ordered MgS0.25Se0.25Te0.5 [Amm2] by LDA => me* 0.19 m0
ordered Cd0.5Zn0.5S0.5Se0.5 [P3m1], +2.4% uniaxial strain parallel to [0001] by PBEsol (remark: without LO-TO splitting) => highest-frequency Γ mode without LO–TO splitting 269 1/cm
ordered Sc0.875In0.125N [P2/m] by SCAN (remark: doubtful: it includes the strain energy of another functional's geometry) => ΔEf -1.9 eV atom⁻¹
ordered Mg0.5Zn0.5O [R3m] by MACE-MPA-0+D3(BJ) (machine-learned potential) => ΔEf -2.2 eV atom⁻¹
A15 GaNb3 by PBE => electronic density of states near the Fermi level (within about 0.2 eV) 1.487 states/eV per atom
CoNiO2 [R-3m], +0.75% biaxial strain parallel to (0001) by rigid-ion Morse (force field) => strain-induced change in total energy 0.684 meV per atom, average in-plane normal stress (+ tensile, − compressive) 1.087 GPa
SbVC2 [P6_3mc] by PBE => lattice parameter a 3.346 Å, c-axis length 11.62 Å, ρ 5.799 g/cm^3, avg. NN distance rNN 2.045 Å
MnLaSi [P4/nmm], ↑↓↑↓ spin stacking of (110) planes by PBEsol => ρ 6.226 g/cm^3, avg. NN distance rNN 2.600 Å